Compound	Symmetry	Functional	States at the Fermi level [per eV per atom]
Sc2Pd4Zn3	C2/m, no. 12	DFT (r2SCAN)	0.35
IrPtAl2	P4/mmm	DFT (r2SCAN)	0.29
La3MgIr	P-1	DFT (r2SCAN)	0.87
MgZr2Rh2	Immm, no. 71	DFT (r2SCAN)	0.70
Ca4PdAgAu2	R-3m	DFT (r2SCAN)	0.69
Ag6ZnGa2	C2/m, no. 12	DFT (r2SCAN)	0.24
La2AuSn8	P4/mmm, no. 123	DFT (r2SCAN)	0.50
TaPd5Al2	I4/mmm	DFT (r2SCAN)	0.43
LaMgCdGe2	I-4m2, no. 119	DFT (r2SCAN)	0.43
SrCuAl3	I4mm, no. 107	DFT (r2SCAN)	0.34
Sc2ZrZn3	P4/mmm, no. 123	DFT (r2SCAN)	0.64
Rh2Ir7Pt	P-1, no. 2	DFT (r2SCAN)	1.03
orthorhombic OsB2	Pmmn	DFT (r2SCAN)	0.18
Pt5AgSi	P4/mmm, no. 123	DFT (r2SCAN)	0.73
TbCuAl	P-62m, no. 189	DFT (r2SCAN)	0.62
Y2Cu3ZnAl4	P-4m2, no. 115	DFT (r2SCAN)	0.43